monoclinic hafnium dioxide (space group #14), fluorine–hydrogen defect pair (F_i–H_i), charge -1, spin 1/2, about C1 symmetry, nucleus: Hf with 7 O at 2.04 to 2.25 Å, 3.52 Å from the atom with the most spin; PBEsol on HSE06 geometries (remark: hardly checked against measurements for such a metal; this charge is never the stable one; the orbital term is left out, and may be large; the isotropic part lacks core polarization); isotropic component of the ¹⁷⁷Hf hyperfine tensor 10.6 MHz; axial hyperfine constant b of hafnium-177 with A∥ = a + 2b -0.47 MHz